Calculated properties

1. gaseous hmds, name: bis(trimethylsilyl)aminyl radical: binary-encounter-Bethe (BEB) theory on G0W0 levels//ωB97X-D3(BJ) (remark: not checked against measurements) peak position of the electron-impact ionization cross section 70 eV
2. Cu2Al3 [P-3m1], freestanding 0.74-nm-diameter nanowire oriented along the [2-1-10] direction, 12 atoms per repeat, as Al7Cu5: r²SCAN fraction of bulk bonds broken in the ideal cut (bond cutoff 3 Å) 33 %, undercoordinated atom fraction (as cut, before relaxation) 83 %
3. hydroxylated m-HfO2(001) at a bridging OH coverage of 7.6 nm⁻², F atom (in C4HF6; bonded to C; F-C 1.30 Å; one of 2 alike) of reacted hexafluorobutadiene (turned into C4HF6 (with H from the slab, on Hf and O)), coverage 0.95 per nm²: HSE06 ΔSCF on r2SCAN+rVV10 geometries (remark: not checked against measurements; other products may be lower) gas-phase-referenced F 1s CLS (C4F6, F bonded to C, F–C 1.31 Å) -0.62 eV
4. one bromine atom introduced into the amorphous Ru50Ta50 structure, mean over cells, without zero-point energy: r²SCAN (remark: not checked against measurements; the chain of hops may not join up in DFT; for H in metallic glasses such barriers are mostly above the measured ones; a learned potential made the glass) activation energy for permeation per atom relative to Br2 gas 4.32 eV
5. amorphous In-Ga-Zn-O (In:Ga:Zn = 1:4:1), O atom (neighbours Ga at 1.84 Å (which has 5 O), Ga at 2.09 Å (6 O), In at 2.20 Å (5 O), Ga at 2.25 Å (4 O); 2.43 Å from the defect) at an O vacancy (charge 0; the missing O was bonded to 3 Ga; nearest metals Ga at 1.5 Å, Ga at 1.7 Å, Ga at 2.3 Å, Ga at 3.1 Å and Zn at 3.1 Å): r2SCAN with a full core hole (remark: such values missed their lab check; a learned potential made the glass) O K-edge XAS onset shift vs. the same atom in the defect-free structure -0.15 eV, change in oxygen K-edge X-ray absorption centroid energy from that of the same atom without the defect -0.08 eV
6. hydroxylated wurtzite-phase ZnO(10-10) carrying 3.0 terminal and 3.0 bridging OH with 3.0 co-adsorbed H2O per nm², C atom (in C4H12NSi; bonded to 2 H, N and C; one of 2 alike) of the adsorbed product of the step O-H* + SiH2(NEt2)2 → O-SiH2(NEt2)* + HNEt2, coverage 0.75 per nm²: HSE06 ΔSCF on r2SCAN+rVV10 geometries (remark: not checked against measurements; the product may have lower forms) ΔE_B C 1s (ref. C bonded to 2 H, N and C in gaseous BDEAS) -1.01 eV
7. Si40O70 model of amorphous SiOₓ with x = 1.75, one N2 molecule, at one cell's bottleneck, in a ring of 7 Si and 7 O atoms, centred 1.96 Å from the nearest atom of the undisturbed glass, closest contact N to O 2.54 Å: r2SCAN+rVV10 (remark: not checked against measurements; the glass is a bond-switching model) bottleneck energy of the easiest permeation path through the glass, relative to the permeant in vacuum 0.98 eV, diffusion activation energy E_D (maximum along the most favourable pathway through the glass, measured from the most stable site) 1.29 eV, ZPVE contribution to the permeation energy barrier 0.05 eV
8. zinc-blende GeSi, gold at the silicon position, ordered model, charge +1: GGA-PBEsol (remark: rough, as its electronic state depends on the k-points) gold–germanium distance for the 4 closest germanium neighbors 2.48 Å
9. zinc-blende GaP, rhodium at the gallium position: r2SCAN with HSE06 band edges 0–0 transition energy for hole capture starting from charge state -1 1.28 eV, relaxation energy E_rel (hole capture, initial charge -1) 0.16 eV, average vibrational quantum for hole capture by a center of charge -1 30 meV, lower bound on the Huang–Rhys factor S for hole capture in charge state -1 5.4, ΔE_b (classical, nonradiative hole capture, q = -1) 1.95 eV, free-to-bound emission linewidth at 300 K (hole capture in charge state -1) 0.23 eV
10. wurtzite Al0.75Sc0.25N:C,O (4.17% C and 4.17% O on an anion-site basis), stress-free, one quasi-random Al36Sc12C2N44O2 cell: HSE06 on r2SCAN+rVV10 geometries (remark: this method missed its lab check) computed electronic band gap (counting any defect levels) 3.72 eV
11. bare Ir(111), band of the symmetric C-H stretch of CH3 bonded to Si (3 modes per cell) at the reacting site after the step SiHMe3 → SiMe3* + H*, 1.0 nm² cell: r2SCAN+rVV10 (remark: such values missed their lab check in r2SCAN+rVV10; the product may have lower forms) lowest harmonic frequency in the band 2973 cm-1, harmonic vibrational frequency of the band's highest mode 2980 cm-1
12. BCl adsorbed on the Rh(100) surface: r2SCAN+rVV10//rev-vdW-DF2 (remark: the same calculation in rev-vdW-DF2 missed its lab check) energy of formation from BH3(g), HCl(g) and H2(g) -3.35 eV